Computed values

Au₂Nb₃ [I4/mmm, No. 139], (001) surface, 15.1 Å thin film
functional: LDA
work function: 5.12 eV